Simulation summary

crystal  symmetry  functional  result
trigonal strontium palladium iridium oxide (SrPdIrO6)  P-31c  DFT-r2SCAN  maximum local spin magnetic moment μ_spin within a sphere 1.06 μ_B
Ti5NbSn2  I4/mmm  DFT-r2SCAN  maximum local spin magnetic moment μ_spin within a sphere 0.89 μ_B
K2MnP4O12  Cc  r²SCAN+U  maximum local spin magnetic moment μ_spin within a sphere 4.25 μ_B; average spin splitting in the highest 1 eV of occupied states 0.004 eV; avg. spin splitting (CBM to CBM + 1 eV) 0.004 eV; energy difference E_non-AM − EAM between the most stable non-altermagnetic and altermagnetic orders 0.0 meV per magnetic atom
tetragonal zirconium iron boride (ZrFe4B4)  P4_2/nmc  DFT-r2SCAN  maximum local spin magnetic moment μ_spin within a sphere 0.91 μ_B; average spin splitting in the highest 1 eV of occupied states 0.035 eV; avg. spin splitting (CBM to CBM + 1 eV) 0.058 eV; highest degree of spin polarisation of an electric current 15 %; energy difference E_non-AM − EAM between the most stable non-altermagnetic and altermagnetic orders 0.0 meV per magnetic atom
NiFeSe2  P-4m2  r²SCAN+rVV10  maximum local spin magnetic moment μ_spin within a sphere 3.16 μ_B
monoclinic potassium neptunium plutonium sulfide (K2NpPu2S6)  C2/m  r²SCAN+rVV10  maximum local spin magnetic moment μ_spin within a sphere 4.68 μ_B
monoclinic lanthanum rhodium silicide (La3RhSi3)  C2/m  DFT-r2SCAN  maximum local spin magnetic moment μ_spin within a sphere 0.19 μ_B
triclinic CoFO4S  P-1  r²SCAN+U  maximum local spin magnetic moment μ_spin within a sphere 3.07 μ_B; energy difference E_non-AM − EAM between the most stable non-altermagnetic and altermagnetic orders -9.2 meV per magnetic atom
hexagonal Hf6FeAl2 intermetallic  P-62m  DFT-r2SCAN  maximum local spin magnetic moment μ_spin within a sphere 1.27 μ_B
FeIrSe4  P21/c  DFT-r2SCAN  maximum local spin magnetic moment μ_spin within a sphere 2.97 μ_B; average spin splitting in the highest 1 eV of occupied states 0.080 eV; avg. spin splitting (CBM to CBM + 1 eV) 0.069 eV; highest degree of spin polarisation of an electric current 11 %; energy difference E_non-AM − EAM between the most stable non-altermagnetic and altermagnetic orders 8.9 meV per magnetic atom
trigonal Al2O9SbSr3  P-3m1  DFT-r2SCAN  maximum local spin magnetic moment μ_spin within a sphere 0.22 μ_B
orthorhombic molybdenum iron boride (MoFe2B4)  Immm  DFT-r2SCAN  maximum local spin magnetic moment μ_spin within a sphere 1.92 μ_B
hexagonal hafnium iron silicide (HfFeSi)  P-62m  DFT-r2SCAN  maximum local spin magnetic moment μ_spin within a sphere 2.08 μ_B
triclinic Br5IV2  P1  r²SCAN+U+rVV10  maximum local spin magnetic moment μ_spin within a sphere 1.82 μ_B
monoclinic sodium cobalt titanium selenide (NaCoTiSe3)  P2_1/m  DFT-r2SCAN  maximum local spin magnetic moment μ_spin within a sphere 1.80 μ_B
tetragonal Fe4Rh5In intermetallic  P4/mmm  DFT-r2SCAN  maximum local spin magnetic moment μ_spin within a sphere 3.45 μ_B